formula & space group & method & cell volume per atom [Å³ per atom] \\
\hline
ordered Mg$_{0.5}$Zn$_{0.5}$CoIn$_{2}$ & Pnnm & DFT-r2SCAN & 19 \\